DFT results

[PBEsol] Pt5Sn (Cmmm, orthorhombic): density of states within about 0.4 eV of the Fermi level = 0.794 states/eV per atom
[r2SCAN] InGa4N5 (P1, triclinic): lattice constant a = 3.247 Å, lattice constant b = 5.636 Å, lattice constant c = 7.291 Å, density = 6.318 g/cm³, mean distance to the nearest neighbour = 1.966 Å, mean distance from Ga to its 4 nearest neighbours = 1.961 Å
[PET-OMat-S (machine-learned potential)] Sc5Pd4Al (P4/mmm), (101) surface, 9.7 Å film: surface energy = 1.42 J/m²
[r2SCAN] ScAgSn (P6_3mc, hexagonal), (10-10) slab, 7.9 Å film: density of states within about 0.2 eV of the Fermi level = 0.519 states/eV per atom
[r2SCAN] W2Mo (Cmcm, orthorhombic), (001) slab, 8.9 Å film: work function = 4.79 eV
[WC] Co3Ag2Al (C2/m, monoclinic), (100) slab, 8.1 Å film: work function = 4.02 eV
[HSE06] Hg2SeTe (I-42d, tetragonal), antimony replacing tellurium, 1 in 8: computed gap between filled and empty levels = 0.000 eV
[PBEsol+DMFT] CoPd (P3m1, trigonal), zinc replacing cobalt (site 1 of 6), 16.7% Zn: largest lasting moment of a d shell in the paramagnet = 1.405 μB, largest instantaneous moment of a d shell = 1.856 μB
[PBEsol] Zr4AlN3 (P6_3/mmc, hexagonal), neutral nitrogen vacancy (site 1 of 2), 48-atom cell, from the pure elements: defect formation energy = 3.59 eV
[rev-vdW-DF2] Ba2NiP (R3m), (11-20) surface, 8.2 Å film: computed band gap = 0.00 eV
[PBEsol+DMFT] CoCu8 (I4/mmm, tetragonal): largest lasting moment of a d shell in the paramagnet = 1.245 μB, largest instantaneous moment of a d shell = 1.676 μB, mass enhancement of the quasiparticles = 3.102
[r2SCAN] Hf2RhAl3 (R-3m, rhombohedral), iron replacing rhodium, 1 in 4: substitution energy = 1.76 eV
[r2SCAN] Y2Au3Ga4Al (C222, orthorhombic), zinc replacing gallium (site 3 of 3), 1 in 12: density of states within about 0.4 eV of the Fermi level = 0.357 states/eV per atom
[HSE06+D3(BJ)] Hf3S5Te (P3m1), I substituting for S (site 3 of 5), 1 in 20: substitution energy = 1.14 eV
[PBEsol] Y4AsPSe2 (P2/m, monoclinic): density of states within about 0.4 eV of the Fermi level = 0.312 states/eV per atom
[HSE06] Zr5Ga3 (P63/mcm), Hf substituting for Zr (8-fold site), 1 in 20: density of states within about 0.4 eV of the Fermi level = 0.632 states/eV per atom